DFT results

Compound	Case	Theory	Remark	Result
an adlayer of SiF on Pt(111)	1.29 nm² cell	optB88-vdW//rev-vdW-DF2	-	mean formation energy per adsorbate (0.8 per nm², against HF(g), SiH4(g) and H2(g)) -3.47 eV; mean formation energy per adsorbate (2.3 per nm², against HF(g), SiH4(g) and H2(g)) -3.40 eV; mean formation energy per adsorbate (4.7 per nm², against HF(g), SiH4(g) and H2(g)) -3.29 eV
C5H5 adsorbed on the Al/Sc-terminated Al3Sc(111) surface	1.16 nm² of surface per periodic cell	RPBE//rev-vdW-DF2	not checked against measurements; at best metastable in rev-vdW-DF2; a forced packing, past saturation	mean formation energy per adsorbate (4.3 per nm², against CH4(g) and H2(g)) 7.15 eV
CsCl-type RuSi(110) slab with Ru/Si termination and a SiCl adsorbate layer	0.97 nm² of surface per periodic cell	rev-vdW-DF2	not checked against measurements; at best metastable in rev-vdW-DF2	mean formation energy per adsorbate (8.2 per nm², against SiH4(g), HCl(g) and H2(g)) -1.36 eV
adlayer of SiCl on the Si termination of MnP-type RhSi(011) in the b < a < c setting	1.58 nm² of surface per periodic cell	RPBE//rev-vdW-DF2	not checked against measurements; at best metastable in rev-vdW-DF2; lies above a mixture of thinner and denser layers in rev-vdW-DF2	mean formation energy per adsorbate (8.2 per nm², against SiH4(g), HCl(g) and H2(g)) -0.80 eV; mean formation energy per adsorbate (8.8 per nm², against SiH4(g), HCl(g) and H2(g)) -0.70 eV
an adlayer of Cp on Ru(10-15)	1.35 nm² cell	r²SCAN+rVV10//rev-vdW-DF2	not checked against measurements; lies above a mixture of thinner and denser layers in rev-vdW-DF2	mean formation energy per adsorbate (3.7 per nm², against CH4(g) and H2(g)) 4.65 eV
adlayer of Me-amd on Sc/Si-terminated ScSi(010) (axes c < a < b)	1.6 nm² cell, Me-amd: N,N'-dimethylacetamidinate	optB88-vdW//rev-vdW-DF2	not checked against measurements; a forced packing, past saturation; the program warned about an electronic state; may be far too high, as forms that rebuild the surface were set aside	mean formation energy per adsorbate (5.0 per nm², against CH4(g), NH3(g) and H2(g)) 3.32 eV
adlayer of CoCp on Co(0001)	0.85 nm² of surface per periodic cell	RPBE//rev-vdW-DF2	not checked against measurements; lies above a mixture of thinner and denser layers in rev-vdW-DF2	mean formation energy per adsorbate (2.4 per nm², against Co(s), CH4(g) and H2(g)) 6.97 eV
adsorbed layer of CN on Si-terminated Mo5Si3(110)	1.01 nm² of surface per periodic cell	r²SCAN+rVV10//rev-vdW-DF2	not checked against measurements; the surface itself rearranges; at best metastable in rev-vdW-DF2; may be far too high, as forms that rebuild the surface were set aside	mean formation energy per adsorbate (13.9 per nm², against CH4(g), NH3(g) and H2(g)) 3.41 eV; mean formation energy per adsorbate (14.9 per nm², against CH4(g), NH3(g) and H2(g)) 3.63 eV